{"formula": "H–Si(100)(2×1) with one Si–H bond per dimer atom", "case": "band of the bend of SiH bonded to three Si (2 modes per cell) at the reacting site before the step Si-H* + Si(nPr)(OMe)3 → Si-Si(nPr)(OMe)2* + MeOH, A_cell = 1.2 nm²", "xc": "r2SCAN+rVV10", "intensity-weighted centroid of the harmonic frequencies [cm⁻¹]": 619, "harmonic frequency of the deuterated isotopologue (D replacing H) [cm⁻¹]": 458}
{"formula": "reaction Sc(MeCp)2* → Sc(cyclo[C(CH2)CHCHCHCH])(MeCp)* + H* on Sc/Si-terminated ScSi(010) (axes c < a < b)", "xc": "harmonic transition-state theory on r2SCAN+rVV10//rev-vdW-DF2", "remark": "the same calculation in rev-vdW-DF2 missed its lab check on barriers; the barrier may be too low, as DFT didn't follow the whole path", "log10 of the rate constant of the forward reaction in s⁻¹ at 200 °C": 1.0, "log10 of the rate constant of the forward reaction in s⁻¹ at 300 °C": 3.1, "log10 of the rate constant of the forward reaction in s⁻¹ at 400 °C": 4.6, "lg(k_rev/s⁻¹) at 300 °C, site-normalised, unit coverages": 2.7}
{"formula": "amorphous InGaZnO4 of low density (4.75 g/cm³)", "case": "O atom (bonded to 2 Ga and 1 Zn; 3.70 Å from the defect) at an O vacancy holding one H (charge +1; as H on metal; the missing O was bonded to 3 In; nearest metals In at 1.9 Å, In at 2.1 Å, In at 2.1 Å, Zn at 3.2 Å and Zn at 3.4 Å)", "xc": "r2SCAN", "remark": "such values missed their lab check; a learned potential made the glass", "C_Q(¹⁷O) [MHz]": 5.04, "EFG asymmetry parameter η": 0.41}
{"formula": "bare Ru(0001)", "case": "RuO4 adsorbed, 1.01 nm² cell", "xc": "RPBE//r2SCAN+rVV10", "remark": "not checked against measurements; a lower, reacted state exists", "molecular adsorption energy (negative if bound) [eV]": -2.42}
{"formula": "SiO2(101) (α-cristobalite, 4.9 single silanols/nm²)", "case": "band of the bend of OH bonded to two Hf (mixed with the Hf-O stretch of OH bonded to two Hf; the lower in wavenumber of 2 such; one mode per cell) at the reacting site after the step Hf-O-H* + HfCl4 → Hf-O-HfCl3* + HCl (earlier: HfCl4 binds at O-H and loses Cl as HCl, then H2O replaces the grafted group's Cl with OH, releasing HCl (three times)), A_cell = 1.6 nm²", "xc": "PBEsol", "remark": "such values missed their lab check in r2SCAN+rVV10; the product may have lower forms", "wave number (harmonic) [cm⁻¹]": 455}
{"formula": "Ge(110) surface with each topmost Ge atom bonded to one H atom", "case": "etch step (*Ge)(*GeH)2GeH + H2O(g) + NH3(g) → (*Ge)(*GeH)2Ge(OH) + H2(g) + NH3(g) (H2O replacing H, with NH3 as the proton's relay), 1.36 nm² slab model", "xc": "HSE06-D3(BJ)//r2SCAN+rVV10", "remark": "its k-points omit Γ, so the gap may be too wide", "theoretical band gap of the thin slab before the reaction step, including surface states [eV]": 2.47, "slab HOMO energy vs. vacuum before the reaction step [eV]": -5.15, "lowest unoccupied level of the slab relative to the vacuum level before reaction [eV]": -2.68, "theoretical energy gap Eg of the thin slab with its surface states at the transition state [eV]": 2.36, "theoretical band gap Eg of the thin slab after reaction (surface states included, any gas-phase product removed) [eV]": 2.47, "highest occupied energy level of the slab relative to vacuum after the reaction step and removal of any gaseous product [eV]": -5.30}
{"formula": "β-Si3N4", "sg": "P63/m", "case": "Ge on Si's site next to a vacancy of N, on the N site with 3 Si neighbours at a mean 1.74 Å, net spin 1 μB at charge -2 and 0 μB at charge -3, in a metastable form at charge -3", "xc": "HSE06", "remark": "such energies were too low in their lab check", "vertical photoionization energy for electron emission from charge state -3 [eV]": 1.96, "vertical emission energy for recombination of a valence band hole with the defect in charge state -3 [eV]": 3.81}
{"formula": "GaAl7N8", "sg": "Cm", "case": "As on Al's site, an ordered alloy, on the 2a site with 4 N neighbours at a mean 1.90 Å", "xc": "G₀W₀@r2SCAN + r2SCAN relaxation energies", "remark": "a charge may not be stable; the host's gap may be too narrow; not converged with the cell's size; not checked against measurements", "(0/−) acceptor level above the valence band [eV]": 4.93, "(−/2−) double acceptor level above the valence band [eV]": 4.83}
{"formula": "step in which adsorbed CH3C(O)CC(CH)O and adsorbed O react to give adsorbed CH2C(O)CC(CH)O and adsorbed OH on Ir(211)", "xc": "harmonic transition-state theory on RPBE//rev-vdW-DF2", "log10 k_fwd (s⁻¹ per site, unit coverages) at 200 °C": -0.3, "log10 k_fwd (s⁻¹ per site, unit coverages) at 300 °C": 2.0, "log10 k_fwd (s⁻¹ per site, unit coverages) at 400 °C": 3.6, "lg(k_rev/s⁻¹) at 300 °C, site-normalised, unit coverages": 1.4}
{"formula": "bare amorphous Al2O3 substrate", "case": "O atom (bonded to O and Al of the surface) of adsorbed atomic O, θ = 0.90 nm⁻²", "xc": "r2SCAN ΔSCF on r2SCAN+rVV10 geometries", "remark": "not checked against measurements; one small patch, and a learned potential made the glass", "initial-state part of BE(O 1s) − BE(1s of O bonded to 2 H in H2O gas) [eV]": 0.45}
{"formula": "cobalt impurity at the CSL Σ9 (114)[1-10] symmetric tilt boundary in fcc rhodium", "case": "solute coverage of one atom per 1.23 nm²", "xc": "r2SCAN", "remark": "only its sign was checked against measurements; the host has moments that may be an artifact; the fracture surfaces are metastable", "Rice-Wang strengthening energy per solute atom (positive = strengthening, negative = embrittling), solute left at its as-cleaved site [eV]": -0.01, "solute-induced change in work of separation, without solute migration to a more stable surface site [J m-2]": 0.00}
{"formula": "polar orthorhombic (Pca21) Hf0.5Zr0.5O2 with S on 3.12% of the anion sites", "case": "no applied stress, Hf16Zr16O62S2 quasirandom supercell (one configuration), homogeneous reversal via polar-spacer layer interchange", "xc": "r2SCAN+rVV10", "average anion displacement during polarization switching, measured against the cations [Å]": 0.599, "effective anion charge averaged over the switching path [e]": -1.96}